Simulation summary

(103)-oriented Ga3Fe2Mn surface [P4/mmm]
functional: r²SCAN
surface energy: 1.15 J/m²

NaTa3N5 [Cmcm], compare: mixture
functional: BEEF-vdW
formation energy in BEEF-vdW: -0.901 eV per atom
spread of the formation energy over BEEF-vdW's ensemble: 0.221 eV per atom
spread of the energy above the mixture of its competing phases: 17 meV per atom
share of the ensemble in which it lies below the mixture of its competing phases: 0.00 %

Ho3Au3Sb4 [I-43d]
functional: r²SCAN
remark: 4f levels left out
calculated band gap: 0.78 eV

CdRb2O2 [Pbcn]
functional: r²SCAN
calculated band gap: 1.83 eV

(11-21)-oriented InMgTm surface [P-62m]
functional: r²SCAN
adsorption energy of whole H2 in r2SCAN: -0.26 eV

Al3YGe3 [R-3]
functional: r2SCAN+rVV10
net moment: 0.00 μB per atom

(114)-oriented Fe7Ge surface [I4/mmm]
functional: r²SCAN
surface energy: 2.08 J/m²

HgBeTe2 [I-42d]
functional: r2SCAN+rVV10
energy of the cheapest swap of two unlike atoms: 0.52 eV

(0001)-oriented Sn4AgSe8 surface [R-3m]
functional: RPBE
work function: 4.59 eV

Ta3Ru5B2 [P4/mbm], interstitial S
functional: r²SCAN
binding energy of one added S atom: -3.04 eV
volume that one added S atom takes up: 17.1 Å³
change of the cell's net moment with one S atom added: 0.00 μB

(011)-oriented Ru2SrBa3O9 surface [C2/c]
functional: r²SCAN
surface energy: 1.01 J/m²

Y12Cu5In [Immm], (101) surface
functional: r²SCAN
surface energy: 1.15 J/m²

Au3AcGe [I4mm]
functional: r²SCAN
density: 13.07 g/cm³
energy above competing phases: 2 meV/atom
cohesive energy: 4.18 eV/atom
states at Fermi level: 0.45 per eV per atom

LaCuSb2 [P4/nmm], (112) surface
functional: r2SCAN+rVV10
work function: 4.17 eV

Sn3TiCu8S12 [P1]
functional: B3LYP
net moment: 0.00 μB per atom

Al12CdMg16 [I-43m]
functional: r²SCAN
energy of formation: 0.00 eV per atom